C impurity at the fcc-Cu Σ13(431)[-111] STGB (A = 0.98 nm² per solute) was studied in RPBE (remark: only its sign in r2SCAN was checked against measurements), where its Rice-Wang change in cleavage work per impurity atom (negative when embrittling), impurity left in place on cleavage equals 0.26 eV.
B solute at the Σ11 (113)/[1-10] symmetrical tilt grain boundary of bcc Mo (A = 0.99 nm² per solute) was studied in RPBE (remark: only its sign in r2SCAN was checked against measurements), where its Rice-Wang change in cleavage work per impurity atom (negative when embrittling), impurity left in place on cleavage equals 0.87 eV.